Relaxed structures from a DFT study of these cases:
- an O vacancy with added N near the interface of amorphous SiO2 on amorphous InGaZnO4
- an O vacancy near the interface of amorphous SiO2 on amorphous InGaZnO4

They can include metastable forms and reference structures, such as a clean host or a free molecule. Learned potentials proposed many of the starting structures, and made any amorphous part.

A periodic cell (Ga20In20O150Si35Zn20), relaxed in r2SCAN:
245
Lattice="11 0 0 0 11 0 0 0 26.3236" pbc="T T T"
O 6.807 4.478 0.018
O 4.63 10.379 0.018
Si 9.342 10.003 0.078
O 9.967 0.503 0.239
O 7.674 10.039 0.203
Zn 8.764 1.988 0.261
O 6.695 1.842 0.371
Zn 0.665 5.769 0.352
O 1.884 2.336 0.474
O 4.547 3.657 0.559
O 1.752 7.452 0.618
Ga 6.173 0.098 0.664
O 1.947 10.31 0.662
In 5.468 5.753 1.037
O 9.819 6.065 1.005
O 6.934 7.298 1.102
O 10.071 9.079 1.175
In 0.738 0.841 1.444
O 9.128 3.38 1.579
Zn 2.9 3.498 1.795
Ga 1.126 8.753 1.944
O 1.248 4.748 1.981
In 8.881 7.522 2.045
O 5.975 10.837 2.443
Ga 10.67 3.811 2.508
O 4.604 5.529 2.842
Zn 7.979 2.446 2.88
O 2.825 8.69 2.907
O 0.419 2.191 2.982
Zn 4.721 9.46 2.982
O 8.879 0.802 3.125
O 0.782 10.389 3.051
O 6.263 3.102 3.217
O 0.026 7.671 3.153
O 3.351 2.412 3.309
Zn 0.805 5.945 3.699
Zn 3.712 7.034 3.708
O 8.197 8.601 3.674
Zn 7.599 10.448 3.651
In 5.177 1.415 3.943
O 10.219 4.848 3.966
Ga 5.809 4.699 4.054
Ga 2.268 10.196 4.189
O 7.337 5.715 4.304
In 10.543 0.911 4.434
O 5.201 8.142 4.351
O 4.015 10.694 4.376
O 2.317 6.301 4.837
In 9.942 8.468 4.856
O 6.684 0.427 5.047
Ga 2.559 2.366 4.965
Zn 6.894 7.435 5.136
O 1.608 0.787 5.289
In 8.767 4.546 5.422
O 4.699 4.848 5.54
O 9.61 2.396 5.655
O 10.427 10.245 5.747
O 4.284 2.123 5.835
O 2.294 9.174 5.766
O 7.036 3.413 5.929
O 1.761 3.665 5.935
Zn 4.634 9.178 5.933
O 10.97 7.195 6.173
Ga 1.746 7.51 6.233
Ga 2.969 5.014 6.261
O 8.483 7.891 6.351
In 7.733 1.487 6.489
Ga 5.423 3.692 6.857
O 5.972 7.977 6.958
In 1.574 10.685 7.215
Ga 4.357 0.987 7.296
Zn 10.577 2.572 7.322
O 9.053 5.248 7.396
O 2.717 6.488 7.383
O 4.302 10.203 7.53
Zn 9.805 10.177 7.619
O 7.929 10.717 7.581
Ga 9.805 7.002 7.653
Ga 7.433 8.927 7.68
O 5.892 1.864 7.828
O 3.757 4.005 7.883
O 10.877 0.726 8.123
O 2.693 1.264 8.102
O 6.204 4.947 8.123
O 8.683 2.538 8.252
O 1.419 9.003 8.427
Zn 5.683 6.831 8.518
Ga 2.382 2.998 8.601
Ga 7.867 4.19 8.608
O 0.608 3.486 8.698
O 9.231 8.565 8.679
O 0.149 6.431 8.904
In 2.164 7.079 9.338
O 6.688 8.96 9.448
O 4.201 7.655 9.549
Zn 9.546 1.248 9.553
Ga 6.438 1.442 9.565
Ga 10.729 4.829 9.625
In 4.64 9.623 9.637
Zn 4.888 4.278 9.729
O 6.63 3.248 10.034
O 8.91 4.803 10.063
O 4.969 0.566 10.167
Zn 0.956 9.622 10.197
O 3.193 2.961 10.309
O 7.851 0.702 10.492
O 3.451 5.556 10.556
O 6.27 6.175 10.57
In 8.403 9.367 10.599
O 10.343 10.536 10.729
O 2.783 10.114 10.934
In 3.227 1.1 11.217
O 1.393 7.94 11.193
O 0.553 4.912 11.302
Ga 7.912 5.824 11.3
O 9.822 2.331 11.394
Ga 4.7 6.716 11.366
Zn 2.41 4.254 11.526
O 9.022 7.26 11.627
In 7.777 2.662 11.795
Ga 10.736 0.816 12.055
O 1.362 1.627 12.133
O 4.738 8.431 12.123
O 5.801 2.355 12.431
In 0.181 6.797 12.402
Zn 10.662 3.731 12.566
O 7.623 4.596 12.647
O 7.567 9.466 12.551
In 2.727 8.874 12.804
O 4.565 5.653 13.105
O 3.673 1.069 13.298
Zn 8.537 7.973 13.433
Zn 7.973 0.114 13.544
O 2.457 4.136 13.491
O 2.194 6.814 13.473
Ga 5.795 9.152 13.506
O 9.964 10.894 13.466
O 10.221 5.377 13.619
Si 5.218 1.458 13.676
O 6.029 0.041 13.782
O 10.418 8.271 13.752
O 8.288 1.998 13.939
In 5.989 4.199 13.937
Si 3.134 5.579 13.947
O 1.382 10.055 13.852
In 1.991 2.093 14.149
O 10.878 2.577 14.114
Si 10.866 9.744 14.247
O 6.832 7.833 14.415
O 4.156 9.158 14.571
O 5.255 2.502 14.885
Si 9.489 2.447 14.96
Si 9.789 5.356 15.181
O 9.116 3.923 15.53
O 6.344 5.377 15.517
O 3.46 5.589 15.527
O 8.728 6.552 15.494
Si 7.097 6.753 15.639
O 10.356 9.886 15.783
O 2.078 2.028 16.131
O 0.133 5.574 16.05
Si 4.115 9.663 16.123
O 9.753 1.431 16.185
O 5.411 10.59 16.371
O 2.796 10.51 16.493
O 7.918 10.696 16.602
Si 9.52 10.915 16.708
O 6.709 7.441 17.048
O 4.431 3.7 17.102
Si 3.655 5.093 17.059
Si 2.525 0.95 17.218
O 4.254 8.438 17.16
Si 6.544 0.158 17.346
O 6.373 1.764 17.495
Si 0.625 5.487 17.578
O 2.153 4.969 17.679
Si 5.327 7.483 17.899
Si 5.006 2.503 17.996
O 4.55 6.077 17.991
O 3.851 1.374 18.062
O 0.543 6.985 18.206
O 9.998 10.673 18.222
O 1.382 0.76 18.338
O 10.62 4.516 18.394
O 6.478 10.523 18.838
Si 10.976 0.637 19.08
O 10.168 2.024 19.158
O 5.79 8.033 19.362
O 5.339 3.101 19.469
Si 10.367 3.533 19.647
O 2.57 8.061 19.57
Si 1.096 7.389 19.658
Si 5.866 9.552 19.964
O 4.322 9.892 20.335
O 0.121 8.443 20.403
O 9.042 3.973 20.475
O 3.132 4.164 20.49
O 0.229 0.059 20.561
O 0.663 3.527 20.612
O 1.216 6.059 20.557
Si 4.696 3.864 20.719
Si 3.299 8.758 20.845
O 5.382 5.319 20.969
Si 1.717 4.63 21.087
Si 0.585 9.696 21.334
O 6.672 9.687 21.351
O 4.001 7.579 21.725
O 2.154 9.518 21.695
O 4.861 2.943 22.041
Si 8.725 3.929 22.057
Si 4.994 6.372 22.137
O 7.454 3.001 22.411
O 8.46 5.422 22.6
O 1.804 4.78 22.697
O 6.365 7.003 22.667
O 10.835 9.706 22.746
O 10.082 3.446 22.79
O 8.825 8.017 22.796
Si 6.768 10.337 22.847
O 6.058 0.789 22.897
Si 6.059 2.393 22.972
O 8.365 10.603 23.08
Si 7.87 6.781 23.187
O 4.29 5.498 23.334
Si 9.407 9.41 23.384
Si 2.861 4.971 23.892
O 6.184 9.4 24.011
Si 10.467 3.392 24.355
O 0.615 2.254 24.517
O 5.752 2.862 24.499
O 2.912 3.53 24.646
O 7.788 6.692 24.814
O 2.811 0.763 24.929
O 2.388 6.17 24.91
O 2.899 8.945 25.025
O 9.623 9.301 24.978
O 9.011 3.086 25.057
O 10.841 4.8 25.101
Si 2.097 2.223 25.191
In 6.459 8.248 25.635
Si 2.899 7.488 25.757
Si 3.083 10.391 25.802
In 8.75 5.074 25.93
Si 5.865 3.161 26.081
O 4.473 7.209 26.169
